Computed values

Calculations on a Hᵢ center in LaSb₃Te₆ (space group P2₁/m, No. 11) with r2SCAN+rVV10 with HSE06 band edges yield an E(+/−) - E_VBM of 0.39 eV and an E_CBM - E(+/−) of 0.44 eV.

Calculations on a V_{O} center in Ba₃Ga₂O₆ (space group I4/mmm, No. 139) (Wyckoff site 8g, x = 0, y = 0.5, z = 0.09) with r2SCAN with HSE06 band edges (remark: further charges may be stable; The perfect crystal gains by a distortion that a defect or a carrier set off in another calculation, so it is probably unstable at 0 K, and these numbers are for the undistorted form; Its formation energy is below zero at every Fermi level, so either the crystal takes up this defect in bulk, or a competing phase that would limit it isn't listed) yield an E(2+/+) - E_VBM of 2.35 eV, an E_CBM - E(2+/+) of 0.07 eV, an E(+/0) - E_VBM of 2.40 eV and an E_CBM - E(+/0) of 0.02 eV.

Calculations on a La_{Y} center in Y₆SeO₁₂ (space group R3̄, No. 148) with r2SCAN with HSE06 band edges (remark: further charges may be stable) yield an E(0/4−) - E_VBM of 2.68 eV and an E_CBM - E(0/4−) of 1.23 eV.

With DFT-HSE06, we obtain for a Li_{Zn} center in Zn(NH₃)CO₃ (space group Pna2₁, No. 33) (remark: further charges may be stable) an E(0/−) - E_VBM of 1.04 eV and an E_CBM - E(0/−) of 4.77 eV.

With r2SCAN+rVV10 with HSE06 band edges, we obtain for a V_{Ge} center in Cu₂HgGeTe₂Se₂ (space group C2, No. 5) (remark: further charges may be stable) an E(2+/0) - E_VBM of 0.01 eV and an E_CBM - E(2+/0) of 0.41 eV.

With DFT-HSE06, we obtain for a Li_{Ca} center in orthorhombic perovskite CaZrO₃ an E(+/−) - E_VBM of 1.00 eV and an E_CBM - E(+/−) of 4.66 eV.

With PBE0, we obtain for Y_{Ca}-Y_{Ca} in CaF₂ (space group Fm3̄m, No. 225) (remark: the host may rearrange around Y_Ca–Y_Ca(0)) an E(2+/0) - E_VBM of 8.47 eV.

With PBE0, we obtain for Si on Hf's site next to Ti on Hf's site in HfO2 (space group Pca21) (remark: the host may rearrange around Si_Hf–Ti_Hf(+2)) an E(2+/+) - E_VBM of 0.99 eV.

With DFT-HSE06, we obtain for Cr on Al's site in Ag2Al2Te3S (space group C2) an E(+/0) - E_VBM of 0.04 eV, an E_CBM - E(+/0) of 2.11 eV, an E(0/−) - E_VBM of 0.85 eV, an E_CBM - E(0/−) of 1.30 eV, an E(−/2−) - E_VBM of 2.11 eV and an E_CBM - E(−/2−) of 0.04 eV.

Calculations on a Li_{Sr} center in SrCaSi (space group Pnma, No. 62) with DD-RSH-CAM yield an E(0/−) - E_VBM of 0.01 eV and an E_CBM - E(0/−) of 0.79 eV.

With DFT-HSE06, we obtain for a Ba_{In} center in cubic In₂O₃ (8a (0, 0, 0)) (remark: further charges may be stable) an E(2+/0) - E_VBM of 0.71 eV, an E_CBM - E(2+/0) of 1.88 eV, an E(0/−) - E_VBM of 0.78 eV and an E_CBM - E(0/−) of 1.82 eV.

Calculations on Mn on Sc's site in Sc6WO12 (space group R-3) with r2SCAN with HSE06 band edges (remark: further charges may be stable) yield an E(2+/+) - E_VBM of 0.69 eV, an E_CBM - E(2+/+) of 3.97 eV, an E(+/0) - E_VBM of 2.09 eV, an E_CBM - E(+/0) of 2.57 eV, an E(0/−) - E_VBM of 3.19 eV and an E_CBM - E(0/−) of 1.47 eV.

Calculations on a N_{O} center in CaSi(BO₃)₂ (space group R3̄, No. 148) with r2SCAN with HSE06 band edges yield an E(+/0) - E_VBM of 1.43 eV, an E_CBM - E(+/0) of 6.42 eV, an E(0/−) - E_VBM of 3.54 eV and an E_CBM - E(0/−) of 4.31 eV.

Calculations on a Fᵢ center in 2H-WSe₂ with DFT-HSE06 yield an E(0/−) - E_VBM of 0.09 eV and an E_CBM - E(0/−) of 1.43 eV.

With r2SCAN with HSE06 band edges, we obtain for a Li_{Hg} center in wurtzite-stannite Cu₂HgSiSe₄ an E(0/−) - E_VBM of 0.04 eV and an E_CBM - E(0/−) of 1.01 eV.

With DFT-HSE06, we obtain for an Oᵢ center in Sb₂O₃ (space group Pccn, No. 56) (remark: further charges may be stable) an E(0/2−) - E_VBM of 1.63 eV and an E_CBM - E(0/2−) of 1.56 eV.

Calculations on a C_{O} center in two-layer pseudowollastonite (CaSiO₃) (space group C2/c, No. 15) (8f (0.11, 0.31, 0.75)) with DFT-HSE06 (remark: further charges may be stable) yield an E(4+/2+) - E_VBM of 0.79 eV, an E_CBM - E(4+/2+) of 5.75 eV, an E(2+/+) - E_VBM of 1.88 eV, an E_CBM - E(2+/+) of 4.66 eV, an E(+/0) - E_VBM of 3.03 eV and an E_CBM - E(+/0) of 3.51 eV.

Calculations on a La_{Ba} center in BaAs₂O₆ (space group C2/c, No. 15) with DFT-HSE06 yield an E(+/−) - E_VBM of 3.78 eV and an E_CBM - E(+/−) of 1.22 eV.

Calculations on Zr on Lu's site in Lu2WO6 (space group P2/c) (site 4g at 0.3 0.32 0.92) with r2SCAN with HSE06 band edges (remark: further charges may be stable) yield an E(+/0) - E_VBM of 3.74 eV and an E_CBM - E(+/0) of 0.98 eV.

With DFT-HSE06, we obtain for a Si_{B} center in KBOF₂ (space group P2₁/c, No. 14) (reduced coordinates (0.35, 0.23, 0.87), position 4e) an E(+/−) - E_VBM of 5.77 eV and an E_CBM - E(+/−) of 2.34 eV.

With DFT-HSE06, we obtain for Y_{Hf}-Y_{Zr} in ordered Hf₀.₅Zr₀.₅O₂ (space group Pc, No. 7) (modeled as an ordered alloy) (remark: the host may rearrange around Y_Hf–Y_Zr(+1)) an E(+/0) - E_VBM of 0.56 eV and an E_CBM - E(+/0) of 5.03 eV.

With r2SCAN with HSE06 band edges, we obtain for a V_{O} center in Ba₂Hf₃O₈ (space group C2/m, No. 12) (8j, frac. coords. 0.09 0.22 0.89) an E(2+/+) - E_VBM of 3.37 eV, an E_CBM - E(2+/+) of 2.33 eV, an E(+/0) - E_VBM of 4.43 eV, an E_CBM - E(+/0) of 1.28 eV, an E(0/−) - E_VBM of 5.42 eV and an E_CBM - E(0/−) of 0.29 eV.

With r2SCAN with HSE06 band edges, we obtain for a Si_{N} center in Sr₃P₆O₆N₈ (space group P3̄, No. 147) (Wyckoff site 6g, x = 0.03, y = 0.33, z = 0.39) an E(0/−) - E_VBM of 3.12 eV and an E_CBM - E(0/−) of 2.89 eV.

Calculations on a Mg_{Cu} center in CuMg₂InS₄ (space group I4̄2m, No. 121) with DFT-HSE06 (remark: further charges may be stable) yield an E(+/0) - E_VBM of 2.35 eV and an E_CBM - E(+/0) of 0.05 eV.